Computed values

alpha-quartz O2Si, Fe substitutional on Si (Fe_Si), charge 0, spin 2, about C2 symmetry, nucleus: O with 2 Si at 1.61 Å, 3.97 Å from the atom with the most spin, mean of 2 alike by DFT-HSE06 → ¹⁷O isotropic hyperfine coupling constant -0.48 MHz, anisotropic part b of the ¹⁷O hyperfine interaction (A∥ = a_iso + 2b) -0.24 MHz, ¹⁷O quadrupole coupling constant -5.35 MHz, asymmetry of the EFG tensor 0.20, Voronoi spin population of the atom 0.001 electrons
monoclinic HfO2 (P21/c), Al substitutional on Hf adjacent to H at an interstitial site (Al_Hf–H_i), charge -1, spin 1/2, about C1 symmetry, nucleus: O with 4 Hf at 2.12 to 2.28 Å, 2.16 Å from the atom with the most spin by DD-PBE0 on HSE06 geometries (remark: this charge is never the stable one) → ¹⁷O isotropic hyperfine coupling constant -3.44 MHz, anisotropic part b of the ¹⁷O hyperfine interaction (A∥ = a_iso + 2b) -6.76 MHz, Voronoi spin population of the atom 0.087 electrons